compound; symmetry; case; theory; average nearest-neighbor distance ⟨d_NN⟩ [Å]; average Cd-site bond length (4 nearest neighbors) [Å]
orthorhombic CdZn₂O₃; No. 44; lattice fixed to that of MgZn₂O₃; DFT (PBE); 1.965; 2.153